formula, space group, functional, result
GdScO3 (gadolinium scandate), "R-3c, No. 167", DFT-r2SCAN, Gd 5d orbital occupancy per atom 1.2; normalized first moment of the occupied Gd 5d projected density of states about the VBM -2.40 eV; Gd 4f orbital occupancy per atom 7.1; normalized first moment of the occupied Gd 4f projected density of states about the VBM -2.82 eV; Sc 3d orbital occupancy per atom 1.2; normalized first moment of the occupied Sc 3d projected density of states about the VBM -2.52 eV
V-W-Rh compound V2WRh9, "P4/mmm, No. 123", DFT-r2SCAN, V/N 13.7 Å3/atom
Nb-Ga-Al compound NbGaAl, "Cmcm, No. 63", DFT-r2SCAN, formation enthalpy -0.38 eV per atom
lanthanum ruthenium zinc carbide (LaRu2Zn2C), "P4/mmm, No. 123", DFT-r2SCAN, imaginary part of the dielectric constant due to interband transitions at 0.5 eV 23; imaginary part of the dielectric constant due to interband transitions at 0.75 eV 34; imaginary part of the dielectric constant due to interband transitions at 1 eV 34; imaginary part of the dielectric constant due to interband transitions at 1.25 eV 30; imaginary part of the dielectric constant due to interband transitions at 1.5 eV 21; imaginary part of the dielectric constant due to interband transitions at 2 eV 16
Cu-Ag compound Cu3Ag5, "P4mm, No. 99", DFT-r2SCAN, bulk resistivity times mean free path along the axis where the product is largest 10.1 ×10⁻¹⁶ Ω m²
CsNa2CuCl4, Cmcm, r2SCAN+rVV10, mean Bader atomic volume of cesium 35.3 Å^3; mean Bader atomic volume of sodium 9.3 Å^3; mean Bader atomic volume of copper 14.2 Å^3; mean Bader atomic volume of chlorine 32.7 Å^3
Ti-Ag-Au compound TiAgAu2, "P4/mmm, No. 123", DFT-r2SCAN, plasma frequency 5.68 eV; square root of the mean-square Fermi velocity 6.27 ×10⁵ m/s; resistivity–mean free path product (ρλ) 10.4 ×10⁻¹⁶ Ω m²; lowest free-carrier plasma energy 5.22 eV; maximum plasma frequency 5.90 eV; ρ0λ along the best axis 9.53 ×10⁻¹⁶ Ω m²
O6TeU, "P21/c, No. 14", DFT-r2SCAN, formation enthalpy -2.10 eV per atom
GeLaNNi2, "Cmcm, No. 63", DFT-r2SCAN, unscreened Drude plasma energy 2.81 eV; lowest bare plasma energy over all polarisations 2.65 eV; lowest plasmon energy 14.71 eV; localised surface plasmon Q factor (−ε1/ε2) for 633 nm light 0.25; opaque-surface solar absorptance α_sol 46 %; T_lum (film thickness 10 nm) 35 %
lanthanum iridium telluride (La6IrTe2), "P-62m, No. 189", r2SCAN+rVV10, magnetization M 0.05 μ_B/atom
Mg-Pd-Sn compound Mg3Pd2Sn, "P4/mmm, No. 123", DFT-r2SCAN, 450 nm reflectance 69 %; 550 nm reflectance 78 %; 633 nm reflectance 81 %; 650 nm reflectance 80 %
strontium osmium antimonide (SrOs4Sb12), "Im-3, No. 204", DFT-r2SCAN, imaginary part of the dielectric constant due to interband transitions at 3 eV 24; imaginary part of the dielectric constant due to interband transitions at 5 eV 12
FeCoGe4, I4/mcm, DFT-r2SCAN, density of electronic states at εF 0.37 per eV per atom
Ba-Sc-Mg-Pt compound BaScMgPt2, "I-4m2, No. 119", DFT-r2SCAN, average QTAIM charge of Ba 1.23 e; average QTAIM charge of Sc 1.52 e; average QTAIM charge of Mg 1.49 e; average QTAIM charge of Pt -2.12 e
H2KO3PS, "Cm, No. 8", DFT-r2SCAN, hole eff. mass (b direction) 6.5 m0; effective mass of holes in a direction inclined at 5° to [10−1] 7.4 m0; hole effective mass along [101] 8.9 m0
Zr4N5, I4/m, DFT-r2SCAN, imaginary part of the dielectric constant due to interband transitions at 0.5 eV 25; imaginary part of the dielectric constant due to interband transitions at 0.75 eV 12; imaginary part of the dielectric constant due to interband transitions at 1 eV 3.9; imaginary part of the dielectric constant due to interband transitions at 1.25 eV 2.1; imaginary part of the dielectric constant due to interband transitions at 1.5 eV 2.1; imaginary part of the dielectric constant due to interband transitions at 2 eV 1.5
Na3NpO4(OH)2·6H2O, "C2/c, No. 15", r2SCAN+rVV10, second-order elastic constant C46 -0.3 GPa
C14H17ClN2OS2, P-1, r2SCAN+rVV10, minimum H–N interatomic distance 1.02 Å; minimum C–H interatomic distance 1.08 Å; minimum C–O interatomic distance 1.22 Å; minimum C–N interatomic distance 1.33 Å; first-neighbor distance r(C–C) 1.38 Å; minimum C–S interatomic distance 1.68 Å
Y-Sc compound YSc2, "Cmcm, No. 63", DFT-r2SCAN, yttrium 4d density of states at the Fermi energy per eV per yttrium atom 0.75; scandium 3d density of states at the Fermi energy per eV per scandium atom 0.81
Sc-Rh-Ir compound Sc4Rh2Ir, "R-3m, No. 166", DFT-r2SCAN, minimum Sc–Rh interatomic distance 2.74 Å; minimum Sc–Ir interatomic distance 2.78 Å
NbO5Se, "P1, No. 1", r2SCAN+rVV10, second-order elastic constant C45 4.6 GPa; second-order elastic constant C46 -3.8 GPa; second-order elastic constant C56 0.3 GPa
Hf-Fe-Ag compound Hf2FeAg, "P4/mmm, No. 123", DFT-r2SCAN, calculated bandgap 0.00 eV
Zr-Pt-Cd compound ZrPt6Cd, "P4/mmm, No. 123", DFT-r2SCAN, 450 nm reflectance 67 %; 550 nm reflectance 61 %; 633 nm reflectance 59 %; 650 nm reflectance 58 %
dysprosium palladium arsenide (DyPdAs), "Pnma, No. 62", DFT-r2SCAN, normalized first moment of the occupied As 4p projected density of states about EF -3.90 eV